Computed values

| Compound | Symmetry | Method | Remark | ΔH<sub>mix</sub> relative to PuRh<sub>3</sub> (Pm-3m) and TaRh<sub>3</sub> (Pm-3m) [meV/atom] |
|---|---|---|---|---|
| Pu<sub>2</sub>TaRh<sub>9</sub> | No. 164 | hybrid DFT (HSE06) | doubtful: it includes the strain energy of another functional's geometry | 18.48 |
| PuTa<sub>2</sub>Rh<sub>9</sub> | No. 164 | WC | doubtful: it includes the strain energy of another functional's geometry | -62.81 |